- Ba2La2Se5 (Cmce): a fit to the RPA's screening (on r²SCAN's bands) inverse screening length μ 1.23 Å⁻¹
- B2CS (R3m): r²SCAN+rVV10 net spin moment 0.00 μB/atom
- ScZr4N5 (I4/m): r²SCAN hydrogen adsorption energy calculated with the r²SCAN functional -0.275 eV
- BaInSn (P6_3/mmc), (10-14) face: RPBE ΔE_O (RPBE) -0.39 eV, adsorption energy of CO calculated with the RPBE functional -0.25 eV, RPBE adsorption energy of O relative to that of CO -0.14 eV
- InVO4 (Cmcm), (0 1 1) face: r²SCAN+rVV10 surface formation energy 0.89 J m⁻²
- BiNbO4 (Pnna): derived from HSE06, and from the study of self-trapping (r²SCAN, with the carrier's self-interaction removed), with any spin-orbit correction calculated separation of the self-trapped hole level from the CBM (any SOC correction included in the gap) 2.73 eV
- Ag18NiN6Se5O18 (P3), (10-11) face, spin polarization neglected: r²SCAN (remark: may be polar) surface formation energy 0.56 J m⁻²
- Ta2Nb2C3 (C2/m), neutral C-site vacancy (VC): r²SCAN change in net spin moment caused by a single vacancy 0.00 μB
- ZrNiSb (Pnma): HSE calculated band gap Eg 0.00 eV
- TaPd8 (I4/mmm), (301) surface: r²SCAN E_vac − EF 4.93 eV
- Sc5SbTe5 (C2/m), interstitial F (F_i): r²SCAN+rVV10 binding energy (BE) of one additional F atom 3.28 eV, ΔV_rel(F_i) 14.0 Å^3, net cell magnetic moment change ΔM for one added F atom 0.00 μB
- Y2In (P6_3/mmc): GGA-PBEsol (remark: the magnetic order is undecided) net spin moment 0.11 μB/atom
- Sn3O4 (P2_1/c), substitutional As on the Sn site (AsSn): the study of a defect (r²SCAN+rVV10, against HSE06's band edges) E_f(defect) at EF = (EV + EC)/2 for the most favorable chemical potentials 1.24 eV
- M-type YTaO4, interstitial P (P_i): r²SCAN, against HSE06's band edges donor transition level below the conduction band minimum 1.83 eV, acceptor ionisation energy (EA − EV) 3.89 eV, deepest defect level measured from the nearest band edge 2.79 eV
- FeGe (Pnma): r²SCAN (remark: another defect is cheaper) minimum anti-site pair energy 2.06 eV
- Ti3VN (P2/m): r²SCAN ρ_calc 5.00 g/cm^3, decomposition energy ΔEd (compound minus competing phases) 71 meV/atom, crystal binding energy relative to isolated atoms 5.51 eV/atom, density of states at the Fermi level 0.60 per eV per atom